{"formula": "Ga₂Pd₉Te", "sg": "P4/mmm", "xc": "r2SCAN", "density of states at the Fermi level with spin-orbit coupling [per eV per atom]": 0.65}
{"formula": "SnPtSi", "sg": "R3̄m", "xc": "r2SCAN", "density of states at the Fermi level with spin-orbit coupling [per eV per atom]": 0.35}
{"formula": "Pb₂AlHf₅", "sg": "I4/mcm", "xc": "r2SCAN", "density of states at the Fermi level with spin-orbit coupling [per eV per atom]": 0.80}
{"formula": "Bi₂Mg₅", "sg": "C2/c", "xc": "r2SCAN+rVV10", "density of states at the Fermi level with spin-orbit coupling [per eV per atom]": 0.40}
{"formula": "AlPtO₂", "sg": "R3̄m", "xc": "r2SCAN", "density of states at the Fermi level with spin-orbit coupling [per eV per atom]": 0.11, "E_coh (SOC) [eV per atom]": 5.80}
{"formula": "RuTaTi₂", "sg": "P4/mmm", "xc": "r2SCAN", "density of states at the Fermi level with spin-orbit coupling [per eV per atom]": 0.88, "E_coh (SOC) [eV per atom]": 6.13}
{"formula": "Ca2PtAuAl4", "sg": "Amm2", "xc": "r2SCAN", "density of states at the Fermi level with spin-orbit coupling [per eV per atom]": 0.38}
{"formula": "Pd4Pt2Ag", "sg": "R-3m", "xc": "r2SCAN", "density of states at the Fermi level with spin-orbit coupling [per eV per atom]": 1.51}
{"formula": "AuPtNi₂", "sg": "Pmmm", "xc": "r2SCAN", "density of states at the Fermi level with spin-orbit coupling [per eV per atom]": 0.90}
{"formula": "SnLaSe", "sg": "I4/mmm", "xc": "r2SCAN+rVV10", "density of states at the Fermi level with spin-orbit coupling [per eV per atom]": 0.47}
{"formula": "Ag2Au4Zn9", "sg": "P-3m1", "xc": "r2SCAN", "density of states at the Fermi level with spin-orbit coupling [per eV per atom]": 0.18}
{"formula": "Ir₂RhMo", "sg": "Amm2", "xc": "r2SCAN", "density of states at the Fermi level with spin-orbit coupling [per eV per atom]": 0.63}
{"formula": "ReEr₂C₂", "sg": "Pnma", "xc": "r2SCAN", "density of states at the Fermi level with spin-orbit coupling [per eV per atom]": 0.37}
{"formula": "CuPt₄Sc₅", "sg": "P4/mmm", "xc": "r2SCAN", "density of states at the Fermi level with spin-orbit coupling [per eV per atom]": 0.50, "E_coh (SOC) [eV per atom]": 5.54}
{"formula": "FeGdSb₃", "sg": "Pbcm", "xc": "r2SCAN", "density of states at the Fermi level with spin-orbit coupling [per eV per atom]": 0.38}
{"formula": "Zr2V3Pt", "sg": "P63/mmc", "xc": "r2SCAN", "density of states at the Fermi level with spin-orbit coupling [per eV per atom]": 0.72, "E_coh (SOC) [eV per atom]": 5.50}
{"formula": "Bi₂NiY₆", "sg": "P6̄2m", "xc": "r2SCAN+rVV10", "density of states at the Fermi level with spin-orbit coupling [per eV per atom]": 0.56}
{"formula": "Ru4Rh7Pt", "sg": "P-1", "xc": "r2SCAN", "density of states at the Fermi level with spin-orbit coupling [per eV per atom]": 1.14, "E_coh (SOC) [eV per atom]": 5.51}
{"formula": "Ir₂CoSe₆", "sg": "Pnnm", "xc": "r2SCAN", "density of states at the Fermi level with spin-orbit coupling [per eV per atom]": 0.50}
{"formula": "TiTaSi2P2", "sg": "P4mm", "xc": "r2SCAN", "density of states at the Fermi level with spin-orbit coupling [per eV per atom]": 0.25, "E_coh (SOC) [eV per atom]": 5.40}
{"formula": "Mg8IrGe2", "sg": "C2/m", "xc": "r2SCAN", "density of states at the Fermi level with spin-orbit coupling [per eV per atom]": 0.20}
{"formula": "CuHf₁₀Sb₅", "sg": "I422", "xc": "r2SCAN", "density of states at the Fermi level with spin-orbit coupling [per eV per atom]": 0.49}
{"formula": "Yb₂CuB₂O₆", "sg": "C2/m", "xc": "r2SCAN", "density of states at the Fermi level with spin-orbit coupling [per eV per atom]": 1.07}
{"formula": "Pt₁₂Fe₃Cr", "sg": "P4/mmm", "xc": "r2SCAN", "density of states at the Fermi level with spin-orbit coupling [per eV per atom]": 0.89, "E_coh (SOC) [eV per atom]": 5.23}
{"formula": "SnNi₈Y₃", "sg": "R3m", "xc": "r2SCAN", "density of states at the Fermi level with spin-orbit coupling [per eV per atom]": 0.81}
{"formula": "Ir₃TiSc₂", "sg": "Cmmm", "xc": "r2SCAN", "density of states at the Fermi level with spin-orbit coupling [per eV per atom]": 0.60, "E_coh (SOC) [eV per atom]": 6.32}
{"formula": "WMo2Te4Se2", "sg": "P3m1", "xc": "r2SCAN+rVV10", "density of states at the Fermi level with spin-orbit coupling [per eV per atom]": 0.015}
{"formula": "Sc6Co2Te", "sg": "Immm", "xc": "r2SCAN", "density of states at the Fermi level with spin-orbit coupling [per eV per atom]": 0.68}
{"formula": "Ir₂Rh₆Cr", "sg": "C2/m", "xc": "r2SCAN", "density of states at the Fermi level with spin-orbit coupling [per eV per atom]": 1.06, "E_coh (SOC) [eV per atom]": 5.39}
{"formula": "Ti2Ir6B", "sg": "P4/mmm", "xc": "r2SCAN", "density of states at the Fermi level with spin-orbit coupling [per eV per atom]": 0.34, "E_coh (SOC) [eV per atom]": 6.62}
{"formula": "Mo₅W₅Ta₂", "sg": "C2/m", "xc": "r2SCAN", "density of states at the Fermi level with spin-orbit coupling [per eV per atom]": 0.42}
{"formula": "Sn₄ZnPd₃Y₂", "sg": "P4̄m2", "xc": "r2SCAN", "density of states at the Fermi level with spin-orbit coupling [per eV per atom]": 0.38}